Simulation summary

(NH2 + H)/Si(100)-(2×1) (1 NH2 and 1 H per dimer, all NH2 on the same side of the row), reaction Si-H* + MoOCl4 → Si-(MoOCl4·H)*, 1.18 nm² cell by HSE06-D3(BJ)//r2SCAN+rVV10 (remark: r2SCAN+rVV10 missed its lab check on barriers; an electron probably moves on adsorption) => activation barrier from the adsorbed state 1.10 eV
amorphous MoO3 with 4.1 OH/nm² (model of the native oxide on Mo), reaction O-H* + Ru(EtCp)(dmpd) → O-Ru(dmpd)* + EtCpH (Ru(EtCp)(dmpd) = (2,4-dimethylpentadienyl)(ethylcyclopentadienyl)ruthenium), 1.46 nm² cell by rev-vdW-DF2//r2SCAN+rVV10 (remark: r2SCAN+rVV10 missed its lab check on barriers; a spin crossing wasn't calculated; an approximate top, which may be no true saddle; an electron probably moves on adsorption; its electronic state is in doubt; one patch of a glass that a learned potential made; the adsorbed molecule is an ion; the path was followed in a higher electronic state) => activation barrier from the adsorbed state 1.28 eV